Compound, Space group, Case, Functional, Remark, Result
(110) Sr3In4Ge2 surface, C2/m, film thickness 17.2 Å, DFT-r2SCAN, -, work function 3.42 eV
Cr2ZrS4, -, "(001)-oriented slab, ~11 Å thick, indexed on the ordered crystal's axes", DFT (LDA), -, net magnetic moment μ 0.79 Bohr magnetons per atom
(11-20) HfTaCN surface, P3m1, film thickness 6.2 Å, r2SCAN+D3(BJ), -, work function 3.91 eV
Rh6In3B2Sn2, P-62m, "neutral Sn vacancy, 26-atom cell", MS-PBEl, -, density of states N(E) averaged over approximately EF ± 0.4 eV 0.466 states/eV per atom
β-BiI, C2/m, "neutral I vacancy (site 1 of 2), 24-atom cell, Bi-rich", r2SCAN+D3(BJ), -, ΔEf 1.33 eV
(100) LaPdCuSn2 surface, P21/m, film thickness 9.1 Å, DFT (LDA), doubtful: it includes the strain energy of another functional's geometry, surface energy σ 1.21 J/m^2
CaSc4Ga5, P4/mmm, "(110) surface, 9.5 Å film", HSE03, -, work function 3.67 eV
Sc8Te, P-62m, -, vdW-DF2, doubtful: it includes the strain energy of another functional's geometry, formation energy per atom -0.21 eV per atom
tetragonal Gd2Mo3O12, -, "O-site Cl (Cl_O) (site 3 of 4), 1 out of 24", DFT-r2SCAN, doubtful: it includes the strain energy of another functional's geometry, substitution energy E_sub 2.64 eV
TaSn3S8, P-3m1, "neutral Ta antisite on the Sn site (Ta_Sn) (site 1 of 2), 36-atom supercell", SG4, -, density of states N(E) averaged over approximately EF ± 0.4 eV 0.220 states/eV per atom
ZrPdSi, Pnma, "neutral Si antisite on the Pd site (Si_Pd), 24-atom supercell", DFT-r2SCAN, -, mean outward NN displacement Δr around the defect -0.004 Å; maximum atomic displacement in the host lattice 0.181 Å
(100) ordered CdS0.4Se0.6 surface, C2, film thickness 4.7 Å, DFT-r2SCAN, -, calculated lowest direct bandgap 1.914 eV